We ran HSE06 on the N_O–Sr_Zr pair in monoclinic ZrO2 [No. 14] (charge +2, spin 1/2, on the O site with 3 Zr at a mean 2.09 Å, about C1 symmetry, nucleus: O with 1 N at 1.36 Å and 3 Zr at 2.26 to 2.42 Å, 1.36 Å from the atom with the most spin) and found that its net p spin on the atom (in its PAW sphere) is 0.084 electrons.